DFT results

With HSE06 band edges on the r²SCAN+rVV10 line-up, we obtain for a shorted capacitor of tetragonal (P4mm) BaTiO3 (001) on SrO-ended SrRuO3(001) and under Ag(001) (film 17 cation planes thick, TiO2-terminated, cubic perovskite SrRuO3 and fcc Ag both strained to fit the film, abrupt interfaces and a single domain, polarized downward, reached by spontaneous polarization reversal from up) (remark: this method missed its lab check; sensitive to spin; carriers spilled into the film in r2SCAN+rVV10, so barriers and fields reflect a pinned band edge, not the interface) an electron barrier (interface that the polarization points away from) of 0.37 eV, an electron barrier (interface that the polarization points toward) of 0.53 eV, a hole barrier (interface that the polarization points away from) of 2.97 eV and a hole barrier (interface that the polarization points toward) of 2.80 eV.
With ωB97X-D3(BJ), we obtain for gaseous GaCl2(iPr-amd)⁻ (doublet, anion of: dichloro(N,N'-diisopropylacetamidinato)gallium) a Hirshfeld charge on the Ga atom of 0.23 e, a least positive Hirshfeld charge on one Cl atom of -0.40 e, a most positive Hirshfeld charge on one Cl atom of -0.38 e, a Hirshfeld charge on the N,N'-diisopropylacetamidinato ligand of -0.44 e, a Hirshfeld spin population on the Ga atom of 0.64 and a lowest Hirshfeld spin population on one Cl atom of 0.07.